First-principles data

With SevenNet-l3i5 (machine-learned potential), we obtain for rhombohedral CuSnAsSb (space group #160) a G_H of 12.67 GPa, an E_Hill of 35.16 GPa, an elastic stiffness constant C11 of 77.07 GPa, an elastic stiffness constant C12 of 45.25 GPa, an elastic stiffness constant C13 of 36.39 GPa and an elastic stiffness constant C33 of 78.60 GPa. With PET-OMat-S (machine-learned potential), we obtain for tetragonal BaRu₂SiP (space group #107) a G_H of 48.50 GPa, an E_Hill of 119.6 GPa, an elastic stiffness constant C11 of 186.7 GPa, an elastic stiffness constant C12 of 78.27 GPa, an elastic stiffness constant C13 of 39.02 GPa and an elastic stiffness constant C33 of 74.47 GPa. With PET-MAD-S 1.6 (machine-learned potential), we obtain for orthorhombic ZnSiSb₂ (space group #33) a G_H of 32.65 GPa, an E_Hill of 81.74 GPa, a polycrystalline Poisson's ratio ν (Hill average) of 0.252, a longitudinal acoustic velocity (polycrystalline average) of 4.398 km/s, a polycrystalline shear wave velocity of 2.533 km/s and an elastic Debye temperature θ_D of 277.5 K. With PET-MAD-S 1.6 (machine-learned potential), we obtain for orthorhombic In₂Ga₃BP₆ (space group #25) a G_H of 48.64 GPa, an E_Hill of 122.1 GPa, a polycrystalline Poisson's ratio ν (Hill average) of 0.255, a calculated Vickers hardness (empirical relation) of 7.344 GPa, a longitudinal acoustic velocity (polycrystalline average) of 5.841 km/s and a polycrystalline shear wave velocity of 3.350 km/s. With MACE-MPA-0 (machine-learned potential), we obtain for tetragonal Fe₃CoMn₂ (space group #123) a G_H of 70.73 GPa, an E_Hill of 176.3 GPa, an elastic stiffness constant C11 of 249.1 GPa, an elastic stiffness constant C12 of -10.22 GPa, an elastic stiffness constant C13 of 97.82 GPa and an elastic stiffness constant C33 of 180.6 GPa. Calculations on orthorhombic Sc₃HfZr₂Ru₆ (space group #71) with PET-OMat-S (machine-learned potential) yield a G_H of 74.84 GPa, an E_Hill of 195.1 GPa, a maximum zone-centre phonon frequency ω_max of the modelled cell of 278.9 1/cm, an energy of mixing ΔE_mix (reference states: ScZrRu₂ and ScHfRu₂, both in space group Fm-3m) of 0.006 meV per atom, a polycrystalline Poisson's ratio ν (Hill average) of 0.303 and a longitudinal acoustic velocity (polycrystalline average) of 5.417 km/s. With PET-OMAD-S (machine-learned potential), we obtain for cubic SrMgAgBi (space group #216) a G_H of 8.88 GPa, an E_Hill of 24.82 GPa, an elastic stiffness constant C11 of 59.83 GPa, an elastic stiffness constant C12 of 30.54 GPa, an elastic stiffness constant C44 of 6.28 GPa and a polycrystalline Poisson's ratio ν (Hill average) of 0.397. With PET-OMat-S (machine-learned potential), we obtain for trigonal NbZr₃Ti₂N₆ (space group #164) a G_H of 129.5 GPa, an E_Hill of 331.9 GPa, an elastic stiffness constant C11 of 407.7 GPa, an elastic stiffness constant C12 of 153.3 GPa, an elastic stiffness constant C13 of 191.0 GPa and an elastic stiffness constant C33 of 393.9 GPa. Calculations on triclinic In₃GaS₂Te₄ (space group #1) with PET-OMat-S (machine-learned potential) yield a G_H of 11.50 GPa, an E_Hill of 28.01 GPa, a maximum zone-centre phonon frequency ω_max of the modelled cell of 343.8 1/cm, an energy of mixing ΔE_mix (reference states: Ga₂STe₂ and In₂STe₂, both in space group Cc) of 2.246 meV per atom, a polycrystalline Poisson's ratio ν (Hill average) of 0.218 and a longitudinal acoustic velocity (polycrystalline average) of 2.580 km/s. With PET-OMAD-S (machine-learned potential), we obtain for trigonal Ga₃Al₂BAs₆ (space group #156) a G_H of 39.74 GPa, an E_Hill of 100.7 GPa, an elastic stiffness constant C11 of 128.1 GPa, an elastic stiffness constant C12 of 46.09 GPa, an elastic stiffness constant C13 of 37.16 GPa and an elastic stiffness constant C33 of 152.0 GPa. Calculations on InZnRhO4 (space group Imma) with MACE-MPA-0 (machine-learned potential) yield a G_H of 49.16 GPa, an E_Hill of 132.7 GPa, a maximum zone-centre phonon frequency ω_max of the modelled cell of 549.9 1/cm, a polycrystalline Poisson's ratio ν (Hill average) of 0.350, a longitudinal acoustic velocity (polycrystalline average) of 5.652 km/s and a polycrystalline shear wave velocity of 2.716 km/s. With SevenNet-l3i5 (machine-learned potential), we obtain for rhombohedral Sn₃CdSSe₃ (space group #160) a G_H of 9.57 GPa, an E_Hill of 25.75 GPa, an elastic stiffness constant C11 of 53.50 GPa, an elastic stiffness constant C12 of 33.52 GPa, an elastic stiffness constant C13 of 18.27 GPa and an elastic stiffness constant C33 of 27.18 GPa. Calculations on tetragonal Pt₄Ag₃ (space group #139) with PET-OMat-S (machine-learned potential) yield a G_H of 50.34 GPa, an E_Hill of 136.5 GPa, an elastic stiffness constant C11 of 269.8 GPa, an elastic stiffness constant C12 of 88.54 GPa, an elastic stiffness constant C13 of 129.2 GPa and an elastic stiffness constant C33 of 195.2 GPa. Calculations on Mo2IrRh (space group Pmm2) with PET-OMat-S (machine-learned potential) yield a G_H of 120.8 GPa, an E_Hill of 315.5 GPa, a polycrystalline Poisson's ratio ν (Hill average) of 0.306, a longitudinal acoustic velocity (polycrystalline average) of 5.635 km/s, a polycrystalline shear wave velocity of 2.978 km/s and an elastic Debye temperature θ_D of 403.2 K. Calculations on trigonal Si₃Ge₂Sn (space group #156) with GFN1-xTB (tight binding) yield a G_H of 33.02 GPa, an E_Hill of 86.00 GPa, an elastic stiffness constant C11 of 119.7 GPa, an elastic stiffness constant C12 of 49.97 GPa, an elastic stiffness constant C13 of 43.38 GPa and an elastic stiffness constant C33 of 139.3 GPa. With PET-MAD-S 1.6+D3(BJ) (machine-learned potential), we obtain for triclinic Ga₆AsP₃Sb₂ (space group #1) a G_H of 40.90 GPa, an E_Hill of 101.9 GPa, a polycrystalline Poisson's ratio ν (Hill average) of 0.246, a calculated Vickers hardness (empirical relation) of 6.176 GPa, a longitudinal acoustic velocity (polycrystalline average) of 4.916 km/s and a polycrystalline shear wave velocity of 2.854 km/s. With PBEsol, we obtain for tetragonal SnPbSi₆ (space group #111) a G_H of 41.67 GPa, an E_Hill of 104.7 GPa, an elastic stiffness constant C11 of 111.8 GPa, an elastic stiffness constant C12 of 51.95 GPa, an elastic stiffness constant C13 of 51.11 GPa and an elastic stiffness constant C33 of 113.9 GPa. With PET-OMAD-S (machine-learned potential), we obtain for hexagonal InScO₃ (space group #194) (lattice fixed to that of InGaO₃) a G_H of 64.47 GPa, an E_Hill of 177.7 GPa, an elastic stiffness constant C11 of 354.1 GPa, an elastic stiffness constant C12 of 258.7 GPa, an elastic stiffness constant C13 of 156.0 GPa and an elastic stiffness constant C33 of 351.9 GPa. Calculations on orthorhombic K₃Ta₂NbO₉ (space group #65) with PBEsol yield a G_H of 125.7 GPa, an E_Hill of 311.4 GPa, a polycrystalline Poisson's ratio ν (Hill average) of 0.239, a longitudinal acoustic velocity (polycrystalline average) of 7.649 km/s and a polycrystalline shear wave velocity of 4.481 km/s. With PET-OMat-S (machine-learned potential), we obtain for ZrNiSi2 (space group P4mm) a G_H of 57.96 GPa, an E_Hill of 148.9 GPa, a maximum zone-centre phonon frequency ω_max of the modelled cell of 338.4 1/cm, a polycrystalline Poisson's ratio ν (Hill average) of 0.285, a longitudinal acoustic velocity (polycrystalline average) of 5.849 km/s and a polycrystalline shear wave velocity of 3.209 km/s. With PET-MAD-S 1.6 (machine-learned potential), we obtain for triclinic AuGaTe₂ (space group #1) a G_H of 9.03 GPa, an E_Hill of 23.24 GPa, a polycrystalline Poisson's ratio ν (Hill average) of 0.287, a longitudinal acoustic velocity (polycrystalline average) of 2.054 km/s, a polycrystalline shear wave velocity of 1.122 km/s and an elastic Debye temperature θ_D of 119.6 K. With PET-OMat-S (machine-learned potential), we obtain for orthorhombic W₂IrNi (space group #47) a G_H of 114.7 GPa, an E_Hill of 303.1 GPa, a polycrystalline Poisson's ratio ν (Hill average) of 0.321, a longitudinal acoustic velocity (polycrystalline average) of 4.934 km/s, a polycrystalline shear wave velocity of 2.534 km/s and an elastic Debye temperature θ_D of 347.5 K. Calculations on tetragonal V₂MoAu (space group #123) with PET-OMAD-S (machine-learned potential) yield a G_H of 75.33 GPa, an E_Hill of 200.9 GPa, an elastic stiffness constant C11 of 295.6 GPa, an elastic stiffness constant C12 of 163.8 GPa, an elastic stiffness constant C13 of 148.3 GPa and an elastic stiffness constant C33 of 294.1 GPa. Calculations on InGaB2As4 (space group Amm2) with PET-MAD-S 1.6 (machine-learned potential) yield a G_H of 53.45 GPa, an E_Hill of 132.7 GPa, a polycrystalline Poisson's ratio ν (Hill average) of 0.241, a calculated Vickers hardness (empirical relation) of 8.071 GPa, a longitudinal acoustic velocity (polycrystalline average) of 5.348 km/s and a polycrystalline shear wave velocity of 3.122 km/s. With MACE-MPA-0 (machine-learned potential), we obtain for tetragonal ScGa₂AlN₄ (space group #82) a G_H of 79.48 GPa, an E_Hill of 204.4 GPa, an elastic stiffness constant C11 of 224.4 GPa, an elastic stiffness constant C12 of 125.8 GPa, an elastic stiffness constant C13 of 128.8 GPa and an elastic stiffness constant C33 of 214.1 GPa. Calculations on hexagonal Hf₂ZrTiN₄ (space group #187) with PET-MAD-S 1.6 (machine-learned potential) yield a G_H of 178.2 GPa, an E_Hill of 426.0 GPa, an elastic stiffness constant C11 of 483.6 GPa, an elastic stiffness constant C12 of 99.01 GPa, an elastic stiffness constant C13 of 96.36 GPa and an elastic stiffness constant C33 of 549.4 GPa. With MACE-MPA-0 (machine-learned potential), we obtain for trigonal SrInGeH (space group #156) a G_H of 24.97 GPa, an E_Hill of 62.55 GPa, an elastic stiffness constant C11 of 83.17 GPa, an elastic stiffness constant C12 of 29.65 GPa, an elastic stiffness constant C13 of 24.20 GPa and an elastic stiffness constant C33 of 61.73 GPa. With PBEsol, we obtain for scheelite SrWO₄ a G_H of 31.87 GPa, an E_Hill of 83.26 GPa, an elastic stiffness constant C11 of 119.8 GPa, an elastic stiffness constant C12 of 64.60 GPa and an elastic stiffness constant C13 of 44.21 GPa. With SevenNet-0 (machine-learned potential), we obtain for Mg2ZrCu (space group P4/mmm) (remark: doubtful: it relaxed to a cell whose proportions differ from the given one's by over 8%) a G_H of 18.78 GPa, an E_Hill of 51.54 GPa, an elastic stiffness constant C11 of 74.90 GPa, an elastic stiffness constant C12 of 56.49 GPa, an elastic stiffness constant C13 of 67.70 GPa and an elastic stiffness constant C33 of 90.02 GPa. With PBEsol, we obtain for orthorhombic CsK₃Cl₄ (space group #65) a G_H of 8.72 GPa, an E_Hill of 22.36 GPa, a polycrystalline Poisson's ratio ν (Hill average) of 0.282, a longitudinal acoustic velocity (polycrystalline average) of 3.421 km/s and a polycrystalline shear wave velocity of 1.886 km/s. With SevenNet-0 (machine-learned potential), we obtain for trigonal ZrAg₅O₃ (space group #157) a G_H of 17.73 GPa, an E_Hill of 49.35 GPa, an elastic stiffness constant C11 of 89.84 GPa, an elastic stiffness constant C12 of 65.87 GPa, an elastic stiffness constant C13 of 61.72 GPa and an elastic stiffness constant C33 of 130.4 GPa. Calculations on cubic RbKZn₂F₆ (space group #225) with PET-MAD-S 1.6 (machine-learned potential) yield a G_H of 39.63 GPa, an E_Hill of 102.5 GPa, a maximum zone-centre phonon frequency ω_max of the modelled cell of 524.5 1/cm, an energy of mixing ΔE_mix (reference states: KZnF₃ and RbZnF₃, both in space group Pm-3m) of 1.963 meV per atom, a polycrystalline Poisson's ratio ν (Hill average) of 0.293 and a longitudinal acoustic velocity (polycrystalline average) of 5.467 km/s.